First-principles data

Crystal & System & Method & Remark & Result \\
\hline
pristine Cu(100) & ordered monolayer of the phosphonic acid C8H19O3P (R-PO(OH)2 → RPO3* + H2, R = octyl) & optB88-vdW on rev-vdW-DF2 geometries & this kind of calculation missed its lab check & optimal packing density among 3.94, 4.51 and 5.26 (lowest energy per molecule) 3.94 molecules/nm² \\
alpha-phase Al2O3 with a clean exposed (0001) plane & ordered monolayer of the phosphonic acid C11H25O3P (R-PO(OH)2 → RPO3H* + H*, R = undecyl, H* on a surface anion) & rev-vdW-DF2 & this kind of calculation missed its lab check; at one density or more, protons moved, so the layer isn't quite the equation's product; at one density or more, includes a rearrangement of the surface & optimal packing density among 2.56, 3.41 and 5.11 (lowest energy per molecule) 2.56 molecules/nm² \\
pristine (001) facet of monoclinic-phase HfO2 & ordered monolayer of the thiol C2H6S (R-SH → RS* + H*, R = ethyl, H* on a surface anion) & BEEF-vdW on rev-vdW-DF2 geometries & this kind of calculation missed its lab check & surface coverage giving the lowest energy per molecule, out of 2.53 and 3.79 2.53 molecules/nm² \\
pristine Ag(111) & ordered monolayer of the thiol C12H26S (R-SH → RS* + ½ H2, R = dodecyl) & rev-vdW-DF2 & this kind of calculation missed its lab check; without the metal adatoms that real thiolates bind & optimal packing density among 3.97, 4.63 and 5.56 (lowest energy per molecule) 4.63 molecules/nm² \\
pristine Co(0001) & ordered monolayer of the phosphonic acid C12H27O3P (R-PO(OH)2 → RPO3H* + ½ H2, R = dodecyl) & rev-vdW-DF2 & this kind of calculation missed its lab check & optimal packing density among 3.17, 3.81 and 4.76 (lowest energy per molecule) 3.17 molecules/nm² \\
pristine Ru(0001) & ordered monolayer of the alkyne C8H6 (R-C≡CH → RCC* + ½ H2, R = phenyl) & r²SCAN+rVV10 on rev-vdW-DF2 geometries & this kind of calculation missed its lab check & optimal packing density among 3.17, 3.97 and 4.54 (lowest energy per molecule) 3.17 molecules/nm² \\
pristine (-111) facet of monoclinic-phase ZrO2 & ordered monolayer of the amine C18H39N (R-NH2 → RNH2*, R = octadecyl) & optB88-vdW on rev-vdW-DF2 geometries & this kind of calculation missed its lab check & surface coverage giving the lowest energy per molecule, out of 2.25 and 4.51 2.25 molecules/nm² \\
clean (111) facet of Cu2O & ordered monolayer of the phosphonic acid C2H7O3P (R-PO(OH)2 → RPO3H* + H*, R = ethyl, H* on a surface anion) & BEEF-vdW on rev-vdW-DF2 geometries & this kind of calculation missed its lab check; a non-stoichiometric surface may be more stable; at one density or more, not every molecule is bonded to the surface; at one density or more, protons moved, so the layer isn't quite the equation's product; at one density or more, includes a rearrangement of the surface & surface coverage giving the lowest energy per molecule, out of 3.23 and 4.84 3.23 molecules/nm² \\
pristine W(110) & ordered monolayer of the sulfonic acid C4H10O3S (R-SO3H → RSO3* + ½ H2, R = butyl) & rev-vdW-DF2 & this kind of calculation missed its lab check & optimal packing density among 3.54, 4.04 and 4.72 (lowest energy per molecule) 4.72 molecules/nm² \\
bare anatase TiO2(101) & ordered monolayer of the amine C4H11N (R-NH2 → RNH2*, R = butyl) & BEEF-vdW on rev-vdW-DF2 geometries & this kind of calculation missed its lab check & optimal packing density among 2.58, 3.45 and 5.17 (lowest energy per molecule) 2.58 molecules/nm² \\
pristine (001) facet of monoclinic-phase WO3 & ordered monolayer of the amine C6H7N (R-NH2 → RNH2*, R = phenyl) & BEEF-vdW on rev-vdW-DF2 geometries & this kind of calculation missed its lab check & surface coverage giving the lowest energy per molecule, out of 1.84 and 3.69 1.84 molecules/nm² \\
clean (100) facet of TiN & ordered monolayer of the thiol C18H38S (R-SH → RS* + ½ H2, R = octadecyl) & BEEF-vdW on rev-vdW-DF2 geometries & this kind of calculation missed its lab check & optimal packing density among 3.2, 3.74 and 4.48 (lowest energy per molecule) 3.74 molecules/nm² \\
pristine Au(111) & ordered monolayer of the alkyne C20H38 (R-C≡CH → RCC* + ½ H2, R = octadecyl) & optB88-vdW on rev-vdW-DF2 geometries & this kind of calculation missed its lab check; without the herringbone reconstruction & optimal packing density among 3.92, 4.58 and 5.49 (lowest energy per molecule) 4.58 molecules/nm² \\
pristine Mo(110) & ordered monolayer of the phosphonic acid C18H39O3P (R-PO(OH)2 → RPO3H* + ½ H2, R = octadecyl) & BEEF-vdW on rev-vdW-DF2 geometries & this kind of calculation missed its lab check & optimal packing density among 3.58, 4.09 and 4.77 (lowest energy per molecule) 4.77 molecules/nm² \\
(0001) surface of β-Si3N4 with OH and NH coverages of 6.0 and 6.0 nm⁻² & ordered monolayer of the silanetriol C11H26O3Si (O-H* + R-Si(OH)3 → O-Si(OH)2R* + H2O, R = undecyl) & optB88-vdW on rev-vdW-DF2 geometries & this kind of calculation missed its lab check; the silanes aren't cross-linked & surface coverage giving the lowest energy per molecule, out of 2 and 4 2.00 molecules/nm² \\
bare wurtzite ZnO(10-10) & ordered monolayer of the phosphonic acid C8H19O3P (R-PO(OH)2 → RPO3H* + H*, R = octyl, H* on a surface anion) & BEEF-vdW on rev-vdW-DF2 geometries & this kind of calculation missed its lab check; at one density or more, a proton has passed between the heads, so the equation gives their average form; at one density or more, protons moved, so the layer isn't quite the equation's product & optimal packing density among 2.39, 2.98 and 3.98 (lowest energy per molecule) 2.98 molecules/nm² \\